Calculated properties

DD-PBE0 on HSE06 geometries run on tetragonal TiSrO3, point defect Cr_Ti, charge 0, spin 1, about C1 symmetry, nucleus: Cr with 6 O at 1.80 to 2.01 Å, part of the defect and with the most spin (remark: transition-metal guests' couplings missed their lab check; some of the distortion may be the host's own; the orbital term is left out, and may be large) finished: isotropic ⁵³Cr hyperfine coupling a = 28.6 MHz, axial ⁵³Cr hyperfine coupling b (A∥ = a + 2b) = -12.9 MHz
r2SCAN run on heavily thallium-doped GaAs (F-43m, 1.4×10²¹ dopant atoms/cm³ on 6.25% of the gallium sites), periodic charge-neutral doping, pristine r2SCAN lattice constants, SOC not included (remark: the same calculation in HSE06 missed its lab check) finished: theoretical change in the band gap on doping (between the host-like band edges) = -0.075 eV
RPBE on r2SCAN geometries run on HfN in Fm-3m, Sn migration by the vacancy mechanism, on N's site, paired with a vacancy of N (remark: the same calculation in r2SCAN missed its lab check) finished: activation energy of diffusion at a fixed vacancy concentration = 2.48 eV
r2SCAN+rVV10//rev-vdW-DF2 run on dissociation of adsorbed CH3CH2OH into adsorbed CH3CH2O and H on C2H5-precovered Ru(0001) (4.9 C2H5 per nm²), A = 1.02 nm² (remark: the same calculation in rev-vdW-DF2 missed its lab check on clean surfaces' barriers; the layer has a lower arrangement that the search missed; the layer rearranges into a lower form than its reference; the search may have missed a lower arrangement of the layer; any barrier to entering the layer is left out) finished: energy of the transition state relative to the gas-phase reactant = -0.30 eV
optB86b-vdW on r2SCAN geometries run on W in Pm-3n, #223, chromium diffusing interstitially (remark: not checked against measurements) finished: solution energy at the highest saddle (against bulk Cr) = 6.22 eV
DD-RSH-CAM run on tetragonal MgF2, point defect Pt_i (remark: a lower state may be missing; spin-orbit coupling matters here, and is left out; less sure for a partly filled d or f shell; the carriers may be the host's own; a charge may not be stable; the host's gap may be too wide; this method missed its lab check) finished: transition level above valence band (+4/+3) = 4.07 eV, transition level below conduction band (+4/+3) = 10.14 eV
r2SCAN+rVV10 run on α-cristobalite SiO2(101) with a single-silanol surface concentration of 4.9 × 10¹⁴ cm⁻², reaction O-SiH2(NHtBu)* + HCOOH → O-SiH2(O2CH)* + tBuNH2 (co-reactant's ligand exchange; following O-H* + SiH2(NHtBu)2 → O-SiH2(NHtBu)* + tBuNH2; the grafted Si is bonded to one O of the surface), simulation cell of area 1.63 nm² (remark: the saddle covers only a later part of the step) finished: change in the cell's outward dipole (at the transition state, from the surface before the step) = 0.20 e Å
r2SCAN on HSE06 geometries run on wurtzite AlN, point defect Sb_N, charge state +2, S = 1, approximately Cs symmetry finished: net spin on all the Al atoms = 0.34 electrons, net spin on all the N atoms = 0.81 electrons, net spin on all the Sb atoms = 0.85 electrons
r2SCAN-D4//ωB97X-D3(BJ) run on gas-phase DEA channel WCl5(thf) + e⁻ → Cl⁻ + WCl4(thf), thf: tetrahydrofuran (remark: not checked against measurements) finished: thermochemical threshold energy at 0 K = -0.54 eV
r2SCAN+rVV10 run on EtOH adsorbed on fluorinated bixbyite Y2O3(111), with 9.3 F per nm², non-dissociative adsorption, θ = 0.52 nm⁻² (remark: one of several forms of this termination) finished: shortest bond from adsorbate O to surface Y = 2.39 Å, largest change in C-O bond length on adsorption = 0.016 Å
HSE06 ΔSCF on r2SCAN geometries run on amorphous 4:1:1 indium-gallium-zinc oxide, O atom (neighbours In at 2.19 Å (which has 6 O), In at 2.21 Å (4 O), In at 2.23 Å (6 O), In at 2.23 Å (6 O); 2.85 Å from the defect) at interstitial H (charge -1; as H on metal; nearest metals In at 1.8 Å, In at 3.1 Å, In at 3.4 Å, In at 3.5 Å and In at 3.5 Å) (remark: not checked against measurements; a learned potential made the glass; usually not the lowest form at this charge; without the cell's charged background, about 0.2 eV higher per unit of positive charge) finished: core-level O 1s binding-energy shift (relative to its element's mean in the defect-free film) = -0.46 eV
B3LYP-D4/C-PCM run on aqueous-phase rupture of the Ge–O linkage in Ge(OH)3-OSiH3, a cluster mimicking the oxide on SiGe, by the OH⁻ anion, no added explicit water, 1 mol L⁻¹ etchant, associative reaction path (remark: this method missed its lab check; with so few waters the barrier may be far off) finished: Gibbs energy rise at 25 °C (between the two points that set ωB97M-V's barrier) = 49.5 kJ/mol